Computed values

| compound | space group | case | functional | remark | result |
|---|---|---|---|---|---|
| tetragonal (P42/nmc) Hf0.5Zr0.5O2 with Mg on 6.25% of the cation sites and compensating vacancies on 3.12% of the O sites | - | clamped to the polar phase's (111) plane at +2% biaxial strain, in its own lowest orientation, one quasi-random Hf15Zr15Mg2O62 cell | r²SCAN | the same calculation in r2SCAN+rVV10 missed its lab check; the tetragonal cell is distorted, and is tetragonal only on average | ΔE relative to the polar Pca2_1 film -6.4 meV per formula unit |
| layer of atomic N on the Mo(100) surface | - | 10.1 N atoms/nm² | RPBE on rescaled rev-vdW-DF2 geometries | the same calculation in rev-vdW-DF2 missed its lab check on pure metals | mean adsorption energy per N atom, N taken from gaseous NH3 minus 3/2 H2, negative if exothermic -0.64 eV |
| zinc-blende SiGe | F-43m | Cd on Si's site, an ordered alloy, charge -1, spin 1/2, about Cs symmetry, nucleus: Si with 4 Ge at 2.39 to 2.41 Å, 6.2 Å from the atom with the most spin, mean of 2 alike | HSE06 | sensitive to the k-mesh; the isotropic part lacks core polarization | weakest principal silicon-29 hyperfine coupling -6.20 MHz; middle principal silicon-29 HFC value by magnitude -6.61 MHz; ²⁹Si A-tensor eigenvalue of greatest magnitude -17.4 MHz |
| CoSi2 | Fm-3m, cubic | vacancy-mediated Ga diffusion, on Si's site, paired with a vacancy of Si | r²SCAN | this method missed its lab check; a structure wasn't relaxed in its final electronic state; a saddle isn't fully relaxed; an upper bound | extrinsic diffusion activation energy (fixed vacancy concentration) 1.52 eV |
| zinc-blende CdTe | F-43m | interstitial B, in the lowest form on its migration path | DD-r2SCAN | not checked against measurements | lowest principal elastic dipole moment at charge +3 and E_F = E_v (positive sign: defect expands the lattice) 15.6 eV; middle of the three eigenvalues of the elastic dipole P, charge state q = +3, Fermi level pinned at the VBM, P > 0 for expansion 15.6 eV; maximum eigenvalue of the elastic dipole tensor P_ij for q = +3 and E_F = E_VBM (positive = expansive) 17.4 eV |
| perovskite cell of 8 BaTiO3 units with co-substitution of 6 Ba by La and 6 Ti by Al | - | one quasi-random cell, stress-free, space group Ama2, pseudocubic axes a ≤ b ≤ c | r2SCAN+rVV10 | not checked against measurements; includes local shifts around the defects | polar displacement parallel to a averaged over titanium sites 0.000 Å; mean Ti polar displacement ⟨u_b⟩ 0.006 Å; average polar shift of Ti in the c direction 0.006 Å; point-charge polarization with formal ionic charges 0.8 μC/cm² |
| pristine GaN (10-10) facet | - | O atom (in C3H7O; bonded to C, and to Ga of the surface) of reacted iPrOH (split into C3H7O (on Ga) and H (on N)), coverage 1.01 per nm² | PBEsol ΔSCF on r2SCAN+rVV10 geometries | its lab check passed, but had no case like this; other products may be lower | O 1s binding energy (referenced to the vacuum level of the adsorbate-free surface, calibrated to one measured line) 535.43 eV |
| bare rutile-phase TiO2 (110) substrate | - | N atom (in H3N2; bonded to 2 H and N, and to Ti of the surface) of the adsorbed product of the step N2H4 → NHNH2* + H* (N2H4 dissociates at a bond to H), coverage 0.87 per nm² | r2SCAN on r2SCAN+rVV10 geometries | the product may have lower forms | ground-state QTAIM charge of N -0.88 e; Bader charge on N in the core-hole state, including the charge of the hole -1.01 e; number of electrons gained by the adsorbate on core-hole formation from Bader analysis, which overestimates the charge transfer 0.34 |
| reaction HfCp(NH)Cl3* → HfCp(NH)Cl2* + Cl* on Hf/N-terminated HfN(100) | - | - | harmonic transition-state theory on rev-vdW-DF2 | this method missed its lab check on barriers; the saddle has no imaginary mode on a rigid slab | log10 of the forward rate constant in s⁻¹ at 200 °C 6.4; log10 of the forward rate constant in s⁻¹ at 300 °C 7.5; log10 of the forward rate constant in s⁻¹ at 400 °C 8.3; log10 of the backward rate constant in site⁻¹ s⁻¹ at 300 °C and unit coverages 7.4 |
| isolated W adatom on Al(111) with 25% Cu in the top layer | - | - | RPBE | not checked against measurements; the adatom is metastable, as it's lower once it enters or rearranges the surface; it may sink or react before it hops; the added element's arrangement is assumed | E_a for exchange with a surface atom 0.201 eV |
| ordered Hf0.5Zr0.5O2 | Pc, monoclinic | (La(Hf)–F(O)) defect complex, polar orthorhombic phase, Hf and Zr in alternate (001) planes, charge +1, spin 1/2, on the O site with 1 Hf and 2 Zr at a mean 2.11 Å, about C1 symmetry, nucleus: Zr with 7 O at 2.02 to 2.29 Å, 4.02 Å from the atom with the most spin | DD-PBE0 on HSE06 geometries | a lower, rearranged state exists | ⁹¹Zr quadrupole coupling constant C_Q 24.1 MHz; ∫(ρ↑ − ρ↓) dV over the atom's Voronoi cell 0.008 electrons |
| dissociation of adsorbed Al(CH3CH(CH2)CH3)2F into adsorbed Al(CH3CH(CH2)CH3)2 and adsorbed F on Al-terminated D0₂₃-ZrAl3(110) | - | - | harmonic transition-state theory on RPBE//rev-vdW-DF2 | - | log10 of the forward rate constant in s⁻¹ at 200 °C 9.5; log10 of the forward rate constant in s⁻¹ at 300 °C 10.1; log10 of the forward rate constant in s⁻¹ at 400 °C 10.6; log10 of the backward rate constant in site⁻¹ s⁻¹ at 300 °C and unit coverages 10.9; common logarithm of the reaction probability per molecule striking the surface from the gas at 300 °C -5.6 |
| TiSi2 | Cmcm, orthorhombic | vacancy-mediated Co diffusion, on Si's site, paired with a vacancy of Si, axes a < c < b, rich limits set by the pure elements or spontaneous vacancies, ignoring other compounds | PBEsol on r2SCAN geometries | the same calculation in r2SCAN missed its lab check; diffusion in real samples may be far faster | activation energy of diffusion with equilibrium vacancies, Ti-rich 1.57 eV; activation energy of diffusion with equilibrium vacancies, Si-rich 2.58 eV |
| a-SiC:H with 42 at.% H (modeled as Si40C44H60) | - | reaction Si-CH3 + HBr → Si-Br + CH4 of one molecule with one Si-CH3 bond, at one 1.89 Å bond picked as typical, with the attacked Si bonded to 4 C, and the leaving C to 3 H and 1 Si at angles of 111°, 111° and 112° to the bond | PBE0-D3(BJ) on r2SCAN+rVV10 geometries | not checked against measurements; the glass is a bond-switching model | energy of the molecular precursor state relative to the gas-phase molecule plus the empty glass 0.66 eV |
| Al diffusion along the coincidence interface of Rh(111) with N-terminated TiN(111) | - | matched at 16:13 surface cells, rotated by 13.9°, TiN strained by -0.4% and -0.4% | GGA-PBEsol | the same calculation in r2SCAN missed its lab check; an idealized interface | energy penalty for substitutional occupancy by Al relative to its most stable state there 0.00 eV; substitutional aluminum–rhodium vacancy pair energy relative to the most stable aluminum state there 0.49 eV |
| amorphous As2Se3 | - | reaction Se-Se + H2O → Se-OH + H-Se of one molecule with one Se-Se bond, at one 2.36 Å bond picked as typical, with the attacked Se bonded to 1 Se and 1 As, and the leaving Se to 1 Se and 1 As at an angle of 108° to the bond, with the molecule beside it, before it reacts | r2SCAN+rVV10 | a learned potential made the glass | net Bader charge of the selenium atom under attack -0.13 e; QTAIM charge of the leaving Se atom -0.13 e; Bader charge on the O atom of the molecule -1.26 e; Bader charge on the transferred H atom 0.60 e |
| low-cristobalite SiO2(101) with 4.9 single silanol groups per square nanometre | - | reaction O-Mn(EtCp)* + N2H4 → O-Mn(NHNH2)* + EtCpH (co-reactant's ligand exchange; following O-H* + Mn(EtCp)2 → O-Mn(EtCp)* + EtCpH; the grafted Mn is bonded to one O and one OH of the surface), 1.63 nm² cell | transition-state theory on ωB97M-V//r2SCAN+rVV10 | r2SCAN+rVV10 missed its lab check on barriers; the products lie above the transition state | log10[k(300 °C)/s⁻¹], starting from the adsorbed state 2.2; log10[k(400 °C)/s⁻¹], starting from the adsorbed state 3.7 |
| WSe2 | - | primary knock-on tungsten atom, 2H polytype, bonded to 6 Se, 150-atom cell at 0 K, at r2SCAN+rVV10's lattice, kicked about 3° off [10-10], 65° from pointing at a bonded neighbour, on a line that passes 1.5 Å from the W atom 2.9 Å ahead, one trajectory after a recoil of 29.7 eV | r2SCAN molecular dynamics | - | time of maximum E_pot 153.3 fs; recoil atom displacement at peak potential energy 2.76 Å; Se–Se distance of closest approach in the simulation cell 2.50 Å; closest approach between any selenium atom and any tungsten atom in the cell 2.06 Å; W–W distance of closest approach in the simulation cell 1.96 Å |
| H-occupied O vacancy in amorphous In-Y oxide with In:Y = 5:1 | - | mean over sites | DD-PBE0 + transition-state theory with r2SCAN prefactors | a learned potential made the glass; not checked against measurements; in r2SCAN it would probably ionise first at some sites | log10 of the hop rate (s⁻¹) for the lowest-barrier H jump between metal atoms, charge state +1, 100 °C -4.6; log10 of the hop rate (s⁻¹) for the lowest-barrier H jump between metal atoms, charge state +1, 250 °C 0.6; log10 of the hop rate (s⁻¹) for the lowest-barrier H jump between metal atoms, charge state +1, 400 °C 3.5 |
| WC | P-6m2, hexagonal | vacancy-mediated Pt diffusion, on C's site, paired with a vacancy of C, rich limits set by the pure elements or spontaneous vacancies, ignoring other compounds | PBEsol on r2SCAN geometries | the same calculation in r2SCAN missed its lab check; an upper bound; diffusion in real samples may be far faster | activation energy of diffusion with equilibrium vacancies, W-rich 4.96 eV; activation energy of diffusion with equilibrium vacancies, C-rich 5.45 eV |
| zirconium incorporated at one Al lattice site 1.1 Å beneath the Al3Ti(110) surface (Al-terminated) | - | - | rev-vdW-DF2 | this method missed its lab check on pure metals | reaction energy ΔE for host + Zr(s) → Zr-substituted host + Al(s) 0.44 eV; ΔE_seg (this site minus the equivalent site at 4.0 Å depth) 0.02 eV |
| Ta2N | P-31m, trigonal | interstitial Ga (Ga(i)) diffusion | PBEsol on r2SCAN geometries | not checked against measurements | E_m in the (001) plane 1.62 eV; E_m (3D) 3.09 eV; solution energy at the highest saddle point, relative to bulk Ga 7.07 eV; E_int − E_min, with E_int for the true interstitial and E_min for the lowest-energy form, on a host site 0.23 eV; activation energy for migration as a true interstitial, with no stop on a host atom's site 1.38 eV |
| Si(001) with an overlayer of Si3N4 | - | Si atom (bonded to 1 N at 1.63 Å, 1 H at 1.83 Å and 2 Si at 2.41 to 2.48 Å; bonded to the added H; 0.6 Å into the Si from the interface) at interstitial H (charge +1; 2.2 Å into the Si from the interface) in a stack | HSE06 ΔSCF | atoms' shifts narrowly missed their lab check; one small model of the interface; the frozen core made Si's shifts 12% too large in test molecules | BE(Si 2p) − mean BE(Si 2p inside defect-free Si) 1.47 eV |
| bare (1-102) surface of α-Al2O3 | - | ordered monolayer of the phosphonic acid C8H19O3P (R-PO(OH)2 → RPO3H* + H*, R = octyl, H* on a surface anion) | optB88-vdW on rev-vdW-DF2 geometries | not checked against measurements; a small difference, which magnifies errors; at one density or more, protons moved, so the layer isn't quite the equation's product | grafting energy per additional molecule between grafting densities of 2.74 and 4.11 nm⁻² (negative = favourable) -5.1 eV |
| rutile SnO2 | P42/mnm | Au on Sn's site, charge 0, spin 1/2, about C2h symmetry, nucleus: Au with 6 O at 2.01 to 2.20 Å, part of the defect and with the most spin | PBEsol on HSE06 geometries | - | ∫(ρ↑ − ρ↓) dV over the atom's Voronoi cell 0.388 electrons |
| Si(100)-(2×1), with one OH and one H on each dimer, and every OH on the same side of the row | - | Cl atom (bonded to Sn; Cl-Sn 2.33 Å; one of 3 alike) of intact adsorbed SnCl4, coverage 0.85 per nm² | HSE06 ΔSCF on r2SCAN+rVV10 geometries | not checked against measurements; the surface is metastable, as it has a lower form; at best metastable, as a reacted form is lower; less sure, as electrons probably drifted into a level that the hole pulls down | Cl 2p3/2 binding energy minus that of Cl bonded to Sn in gaseous SnCl4 -2.35 eV |
| the third intermediate in the aqueous cleavage of the Si-N bond of SiF3-NHSi(NH2)3 (a cluster model of silicon nitride) by F⁻ | - | 3 further explicit waters, etchant at 1 mol/L, associative path; at this point: adduct | ωB97M-V/SMD//B3LYP-D4 | - | Wiberg bond index (WBI) for the Si-N bond to the departing group 0.58; IAO net charge q(Si) of the central atom 1.92 e; charge of the departing N atom in the intrinsic atomic orbital basis -1.20 e; bond order (Wiberg) of the new Si–O linkage 0.52 |
| aluminum and fluorine co-doped monoclinic Hf0.5Zr0.5O2 (P21/c) with cation-site and anion-site dopant fractions of 6.25% and 3.12% respectively | - | stress-free, one quasi-random Hf15Zr15Al2O62F2 cell | LDA | not checked against measurements | theoretical E_g (counting any defect levels) 3.8 eV |
| superlattice of alternating (001) layers of perovskite BaTiO3 and BaZrO3 | - | 2 and 2 cation planes in turn, stress-free, space group Pnc2 | r2SCAN+rVV10 | not checked against measurements | fractional contribution of oxygen to the valence band edge 0.99; Ti character of the CBM 0.75; Zr character of the CBM 0.15; O character of the CBM 0.08 |
| amorphous In-Ga-Zn oxide (In:Ga:Zn = 2:1:2) | - | metal with a share of the trapped electrons at an O vacancy (charge 0) | HSE06 on r2SCAN geometries | such values missed their lab check; a learned potential made the glass; some sites may ionize in a larger cell; some sites include a lasting rearrangement of the glass | upper end of the range of unsigned ⁷¹Ga quadrupole couplings C_Q at 16 such gallium sites 35.5 MHz; 1σ spread in the absolute ⁷¹Ga quadrupole coupling constant C_Q across 16 sites where the atom is Ga 6.2 MHz; average absolute C_Q of ⁷¹Ga, 13 sites with 3 O neighbours 18.7 MHz |
| gas-phase dissociative ionization e⁻ + Hf(OMe)4(PMe3) → Hf(OMe)4 + PMe3⁺ + 2 e⁻ | - | - | B2GP-PLYP-D3(BJ)//ωB97X-D3(BJ) | not checked against measurements | thermodynamic threshold (T = 0 K) 8.27 eV |
| a shorted capacitor of polar (Pca21) HfO2 (001) between VO2-ended SrVO3(001) electrodes | - | 8 cation planes thick, cubic perovskite SrVO3 strained to fit the film, abrupt single-domain model, polarization counted from cubic fluorite | LDA on r2SCAN+rVV10 geometries | not checked against measurements; the electrode is strained by up to 7.2%; an electrode reconstructed; sensitive to spin | out-of-plane electric field in the film (negative when opposite to the polarization) 4.6 MV/cm |